Calculations on CsLa2Ir2Si7 in Cmcm, #63 with DFT (r2SCAN) yield a ρ_calc of 6.53 g/cm^3, a cohesive energy of 5.33 eV atom⁻¹ and a total density of states (TDOS) at EF of 0.33 per eV per atom. Measurements on SiC (mixed 4H and 6H, P63mc) find a density of 3.21 g/cm³ (ceramic, sintered with 1.5 wt% C added, about 0.6 wt% O in powder). Measurements on SiC (phase not stated) find a cohesive energy of 1185 kJ/mol. Calculations on SiC in P3, #143 with DFT (r2SCAN) yield a ρ_calc of 3.18 g/cm^3, an energy above the convex hull of competing phases of 61 meV per atom and a cohesive energy of 6.38 eV atom⁻¹. With r²SCAN+rVV10, we obtain for RaAgBiTe3 in Cmcm, #63 a ρ_calc of 7.61 g/cm^3, an energy above the convex hull of competing phases of -13 meV per atom and a cohesive energy of 3.31 eV atom⁻¹. With r²SCAN+U, we obtain for TiVO3 in R3c, #161 a ρ_calc of 4.69 g/cm^3 and an energy above the convex hull of competing phases of 16 meV per atom. Calculations on Ta2N3 in Cmcm, #63 with DFT (r2SCAN) yield a ρ_calc of 11.02 g/cm^3, an energy above the convex hull of competing phases of 199 meV per atom, a cohesive energy of 7.15 eV atom⁻¹ and a total density of states (TDOS) at EF of 0.27 per eV per atom. With r²SCAN+D4, we obtain for SiTeS in P-1, #2 a ρ_calc of 3.48 g/cm^3. Calculations on (SF6)(F2) in C2/c, #15 with DFT (r2SCAN) yield a ρ_calc of 2.41 g/cm^3, an energy above the convex hull of competing phases of 4 meV per atom and a cohesive energy of 2.61 eV atom⁻¹. Calculations on TiMn in Pm-3m, #221 with DFT (r2SCAN) yield a ρ_calc of 6.14 g/cm^3, an energy above the convex hull of competing phases of -21 meV per atom, a cohesive energy of 4.08 eV atom⁻¹ and a total density of states (TDOS) at EF of 0.87 per eV per atom. Calculations on MgRuSi in P4/nmm, #129 with DFT (LDA) yield a ρ_calc of 5.28 g/cm^3, an energy above the convex hull of competing phases of 22 meV per atom and a total density of states (TDOS) at EF of 0.40 per eV per atom. Measurements on YIn3S6 (orthorhombic, Pbam) find a density of 4.38 g/cm³ (directly measured density). With DFT (r2SCAN), we obtain for YIn3S6 in P21/m, #11 a ρ_calc of 4.78 g/cm^3, an energy above the convex hull of competing phases of 34 meV per atom and a cohesive energy of 4.05 eV atom⁻¹. Calculations on Cu2Ta4O11 in P21/c, #14 with DFT (r2SCAN) yield a ρ_calc of 8.19 g/cm^3, an energy above the convex hull of competing phases of 32 meV per atom and a cohesive energy of 6.77 eV atom⁻¹. As measured, HfO2 (phase not stated) has a density of 10.108 g/cm³ (X-ray diffraction) and a cohesive energy of 7.98 eV per atom (atomization enthalpy at 298 K, from measured heats, thermochemical cycle). With DFT (r2SCAN), we obtain for HfO2 in Pbca, #61 a ρ_calc of 10.09 g/cm^3, an energy above the convex hull of competing phases of 5 meV per atom and a cohesive energy of 7.81 eV atom⁻¹.